crystal & space group & functional & result \\
\hline
Zr2Fe15Al2 & R-3m & r2SCAN & quadrupole coupling size (Al) 3.48 MHz; highest NQR line (Al) 1.04 MHz \\
Ba3CrPu2O9 & P-3m1 & r2SCAN shifted to the HSE06 gap & calculated onset above band gap 0.11 eV; onset of direct absorption at 10 per μm 1.91 eV; direct absorption at 589 nm 12 per μm; efficiency of an ideal solar cell 0.5 μm thick by direct absorption 24.7 % \\
orthorhombic Pd4 Sn1 Te1 & #63 & r2SCAN & energy of formation -0.36 eV per atom \\
rhombohedral Cl1 H1 I1 Pa1 & #160 & r2SCAN+rVV10 & electrons per atom (filled shells, Pa 6d) 2.2; band centre from the Fermi level (filled shells, Pa 6d) -5.23 eV; electrons per atom (filled shells, Pa 5f) 2.0; band centre from the Fermi level (filled shells, Pa 5f) -1.00 eV; electrons per atom (filled shells, H 1s) 1.0; band centre from the Fermi level (filled shells, H 1s) -5.42 eV \\